Calculations on the (010) face of Sc6O5 in C2/m, monoclinic (thickness t = 9.4 Å) with DFT (PBEsol) yield a work function of 2.86 eV.
With HSE12, we obtain for the (100) face of stannite-type Cu2HgGeS4 (thickness t = 8.2 Å) (remark: doubtful) a work function of 6.26 eV.
With DFT (PBEsol), we obtain for the (11-20) face of SrIn5 in P6/mmm, hexagonal (thickness t = 10.3 Å) a work function of 3.61 eV.
With DFT (PBEsol), we obtain for the (001) face of Ba2ScO4 in I4/mmm, tetragonal (thickness t = 13.2 Å) a work function of 4.29 eV.
Calculations on the (100) face of Y5CS5 in C2/m, monoclinic (thickness t = 5.7 Å) with r2SCAN meta-GGA yield a work function of 3.22 eV.
Calculations on the (100) face of Ni3Cu4 in C2/m, monoclinic (thickness t = 10.8 Å) with r2SCAN meta-GGA yield a work function of 4.39 eV.
With DFT (PBEsol), we obtain for the (100) surface of FeCo5Ni2 in I4/mmm (3.5 Å film) a work function of 4.73 eV.
With HSE06 hybrid DFT, we obtain for a sheet of MnAlTe4 in P2/m (1 layer) (remark: doubtful: this k-mesh is coarse for a metal) a work function of 5.32 eV.